* Mg₅ZnTeS₂Se₃ in P1: DFT (PBEsol) formation energy -1.11 eV/atom
* AlB3N3P in Cm: r2SCAN meta-GGA formation energy -0.76 eV/atom
* Ca₆Pb₂NF in Fm3̄m: HSE06 hybrid DFT formation energy -1.27 eV/atom
* ordered Hf₀.₅Ti₀.₂₅Zr₀.₂₅N in P2/m: r2SCAN+SOC formation energy -1.89 eV/atom
* SrCuSF in P4/nmm: HSE06 hybrid DFT formation energy -2.25 eV/atom
* Pt₂AgB in Cmmm: r2SCAN+SOC (remark: doubtful: it includes the strain energy of another functional's geometry) formation energy -0.04 eV/atom
* SnPbHf2O6 in R3m: DFT-LDA (remark: doubtful: it includes the strain energy of another functional's geometry) formation energy -2.90 eV/atom
* Mg₂Cd₃ZnSe₆ in C222: PET-OMAD-S (machine-learned potential) formation energy -0.79 eV/atom